Calculated properties

Within DFT (PBEsol), the band of the Ge-Si stretch of SiH bonded to two Cl and Ge (one mode per cell) at the reacting site after the step SiH2Cl2(g) → SiHCl2* + H* (at two bonded surface atoms (bare Ge and bare Ge)) on otherwise H-passivated (110) surface of Si (1.3 nm² surface cell) (remark: not checked against measurements; the product may have lower forms; rough, from few k-points) is found to have an infrared intensity (per cell, summed over both in-plane directions) of 1.5 km/mol. Within rev-vdW-DF2, the band of the Ru-C stretch of CH bonded to two C and Ru (one mode per cell) at the reacting site after the step RuCp2 → C10H9Ru* + H* (RuCp2 dissociates at a C-H bond of a ring) on pristine Ru(0001) (1.0 nm² surface cell) (remark: not checked against measurements; the product may have lower forms) is found to have an infrared intensity (per cell, field normal to the surface) of 0.1 km/mol.